{"compound": "bare TiN(100)", "system": "surface Ti atom (bonded to 5 N, and to Cl of the adsorbate; 0.1 Å above the adsorbate-free surface's top heavy atom) beside reacted HCl (split into Cl (on Ti) and H (on Ti)), coverage 0.86 per nm²", "method": "PBEsol ΔSCF on r²SCAN+rVV10 geometries", "remark": "its lab check passed, but had no case like this; other products may be lower", "Ti 2p3/2 chemical shift referenced to the substrate's own Ti 2p3/2 line [eV]": 0.48}
{"compound": "clean (001)-oriented C54 TiSi2 surface", "system": "surface Ti atom (bonded to 8 Si, and to C of the adsorbate; level with the adsorbate-free surface's top heavy atom) beside reacted SiMe3Cl (split into C3H9Si (on Si and Ti) and Cl (on Ti)), 0.64 nm⁻² coverage", "method": "r²SCAN ΔSCF on r²SCAN+rVV10 geometries", "remark": "its lab check passed, but had no case like this; the thin slab distorts; the surface is metastable, as it has a lower form; other products may be lower", "Ti 2p3/2 chemical shift referenced to the substrate's own Ti 2p3/2 line [eV]": 0.59, "initial-state term of ΔE_B(Ti 2p3/2) relative to the substrate line [eV]": 1.00, "Ti 2p3/2 final-state shift vs. the substrate line [eV]": -0.41}